{"formula": "monoclinic HfO2", "case": "complex of Si at the Hf position and Ti at the Hf position, charge -1, spin 1/2, about C1 symmetry, nucleus: Ti with 7 O at 2.01 to 2.33 Å and 1 Si at 2.83 Å, part of the defect and with the most spin", "xc": "PBEsol on HSE06 geometries", "remark": "transition-metal guests' couplings missed their lab check; much of the isotropic part may be the PAW potential's error; the orbital term is left out, and may be large", "isotropic HFCC of titanium-47 [MHz]": 33.8}
{"formula": "amorphous GaZnO_x (Ga/Zn = 1/5)", "case": "O atom (of a hydroxyl; neighbours Zn at 1.97 Å (which has 4 O), Zn at 2.04 Å (4 O), Zn at 2.12 Å (5 O); H at 0.987 Å; 0.99 Å from the defect) at interstitial H (charge +1; as a hydroxyl; nearest metals Zn at 2.4 Å, Zn at 2.4 Å, Zn at 2.5 Å, Zn at 2.5 Å and Zn at 2.7 Å)", "xc": "r2SCAN with half a core hole", "remark": "such values missed their lab check; a learned potential made the glass", "oxygen K-edge absorption threshold shift ΔE relative to the same atom in the absence of the defect [eV]": 2.02, "change in oxygen K-edge X-ray absorption centroid energy from that of the same atom without the defect [eV]": 1.07}